Computed values

Compound	Space group	Method	Direct absorption coefficient at 589 nm [per μm]	Ideal solar cell efficiency for a 0.5 μm thick absorber with direct absorption only [%]
luzonite Ga3AlAs4	P-43m	r2SCAN shifted to the HSE06 gap	3.5	27.0